Calculated properties

Within HSE06, Mg4SO3 (Amm2) is found to have a bulk modulus of 91 GPa.

ScIr2AgB2 (Cmmm) was studied in PBEsol, where its bulk modulus equals 196 GPa.

TiNi5 (Cmmm) was studied in PBEsol, where its bulk modulus equals 220 GPa.

Ca4AlGa3O10 (Fmm2) was studied in SevenNet-l3i5 (machine-learned potential), where its bulk modulus equals 117 GPa.